Simulation summary

ordered Ba<sub>0.5</sub>Ca<sub>0.5</sub>Si<sub>2</sub> (P2/m)
functional: WC
volume: 23.1 Å³ per atom